DFT results

Calculations on Cd replacing Ag in Ag2HgSnSe2Te2 (space group C2) (1/8 substitution) with DFT (PBEsol) yield a substitution energy of -0.49 eV.
With PBEsol+SOC, we obtain for Cd2HgTe3 (space group C2) a calculated widest band gap in the vicinity of the Fermi level of 0.445 eV and a calculated E_gap (HOMO-LUMO) of 0.445 eV.
With SevenNet-l3i5 (machine-learned potential), we obtain for the (110) Hf4FeSi surface (space group P4/mcc) (t_film = 9.0 Å) a surface energy σ of 1.54 J/m^2.
Calculations on the (010) CsK2Cl3 surface (space group Immm) (t_film = 13.1 Å) with r²SCAN+SOC (remark: doubtful: it includes the strain energy of another functional's geometry) yield a surface energy σ of 0.11 J/m^2.
With hybrid DFT (HSE06), we obtain for a neutral Ga antisite on the In site (site 3 of 3) in In5GaSb6 (space group P2) (calculated in a cell of 24 atoms) a calculated E_gap (HOMO-LUMO) of 0.160 eV.
Calculations on a neutral B vacancy (3-fold site) in K3B6O10Cl (space group R3m) (calculated in a cell of 60 atoms) with DFT (PBEsol) yield a total magnetic moment per cell of 1 μ_B and a maximum spin magnetic moment on a single atom of 0.532 μ_B.
Calculations on In replacing Mg in MgAuF5 (space group P-1) (1/4 substitution) with PBEsol+U (remark: doubtful) yield a calculated widest band gap in the vicinity of the Fermi level of 1.900 eV.
With HSEsol, we obtain for a neutral Nb vacancy in NbCr4Ga (space group F-43m) (calculated in a cell of 24 atoms) an electronic density of states near the Fermi level (within about 0.4 eV) of 0.530 states/eV per atom.
With hybrid DFT (HSE06), we obtain for the (001) V2TiO5 surface (space group Cmcm) (t_film = 9.7 Å) a net magnetization of 0.50 μB per atom.
With DFT (r2SCAN), we obtain for Ga replacing Ge in BaAl2Ge2 (space group I4/mmm) (1/10 substitution) an electronic density of states near the Fermi level (within about 0.4 eV) of 0.255 states/eV per atom.
Calculations on the (110) surface of Y5GaAl4 (space group P4/mmm) (10.1 Å film) with r²SCAN+SOC yield an electronic density of states near the Fermi level (within about 0.2 eV) of 0.553 states/eV per atom.
With DFT (r2SCAN), we obtain for Ra2PbTeO6 (space group Fm-3m) a V/N of 16.8 Å3/atom.
With v2-sregTM, we obtain for Pd replacing Ni (9-fold site) in a sheet of TaNi2Te3 (1/12 substitution) an electronic density of states near the Fermi level (within about 0.4 eV) of 0.548 states/eV per atom.
With DFT (LDA), we obtain for Ir2RhGa6 (space group P-3m1) an electronic density of states near the Fermi level (within about 0.4 eV) of 0.423 states/eV per atom.
With DFT (r2SCAN), we obtain for the (10-11) Ir2Rh surface (space group P-3m1) (t_film = 11.0 Å) an electronic density of states near the Fermi level (within about 0.2 eV) of 1.171 states/eV per atom.
With DFT (PBEsol), we obtain for the (100) surface of Ta2Ru5As (space group Pbam) (8.1 Å film) a workfunction of 4.32 eV.
Calculations on a neutral O vacancy (site 3 of 4) in MgV3O4F4 (space group Pm) (24-atom cell, from the pure elements) with DFT (r2SCAN) yield a formation energy of 4.51 eV.
With hybrid DFT (HSE06), we obtain for In substituting for Ge in YMnGeO5 (space group P-1) (1 in 4) an a-axis lattice constant of 5.435 Å, a b of 5.764 Å, a unit-cell edge length c of 6.946 Å, a mean distance between the dopant and its 4 nearest neighbours of 2.033 Å and a per-atom volume change ΔV/V0 of 0.699 %.
With hybrid DFT (HSE06), we obtain for the (010) Fe5Ir surface (space group Cmmm) (t_film = 4.3 Å) a workfunction of 3.31 eV.
Calculations on Y4CoAg (space group C2/c) with DFT (PBEsol) (remark: without LO-TO splitting) yield a highest-frequency Γ mode without LO–TO splitting of 203 1/cm.
Calculations on HfFePtAl (space group F-43m) with MACE-MPA-0 (machine-learned potential) yield a V/N of 15.0 Å3/atom.
With rev-vdW-DF2, we obtain for an ultrathin sheet of NiO2 (space group P63mc) (3L) an EA of 7.32 eV.
Calculations on Al replacing Se in AgSe2NbO7 (space group Cmcm) (1/8 substitution) with r²SCAN+rVV10 yield a total magnetic moment per cell of 1 μ_B and a maximum spin magnetic moment on a single atom of 0.332 μ_B.
Calculations on Ti2TaGe6 (space group C222) with DFT (r2SCAN) yield an a-axis lattice constant of 4.931 Å, a b of 8.519 Å, a unit-cell edge length c of 6.780 Å, a crystallographic density Dx of 8.308 g/cm³, an avg. NN distance rNN of 2.658 Å and a mean Ge–neighbor distance (10 nearest neighbors) of 2.773 Å.
With DFT (r2SCAN), we obtain for the (110) Zr3RhN surface (space group Cmcm) (t_film = 12.5 Å) an avg. NN distance rNN of 2.312 Å, a slab thickness between the outermost nuclei of 11.52 Å and a minimum nearest-neighbour distance of 2.073 Å.
Calculations on the (100) Pd3InSn surface (space group C2/m) (t_film = 9.7 Å) with hybrid DFT (HSE06) yield a workfunction of 4.31 eV.
With DFT (PBEsol), we obtain for the (001) surface of Na3NbSe4 (space group I-43m) (11.0 Å film) an IP of 5.75 eV.
With hybrid DFT (HSE06), we obtain for a neutral Sn vacancy (site 2 of 3) in Sn4Ge4SSe7 (space group Pm) (calculated in a cell of 32 atoms) a calculated widest band gap in the vicinity of the Fermi level of 0.557 eV and a calculated E_gap (HOMO-LUMO) of 0.557 eV.
With TM, we obtain for a neutral Ge vacancy in Hf2TaGe2 (space group P4/mbm) (30-atom cell) an electronic density of states near the Fermi level (within about 0.4 eV) of 0.554 states/eV per atom.
With DFT (LDA), we obtain for an ultrathin sheet of Ag2RuBr6 (space group R-3) (2L) a workfunction of 6.35 eV.
Calculations on the (10-10) HfZr2Ru3 surface (space group P-3m1) (t_film = 7.9 Å) with HISS yield a calculated bandgap energy of 0.00 eV.
Calculations on the (100) Ti2RuCoSi2 surface (space group Pmn21) (t_film = 3.8 Å) with HSEsol (remark: doubtful: it includes the strain energy of another functional's geometry) yield a surface energy σ of 2.62 J/m^2.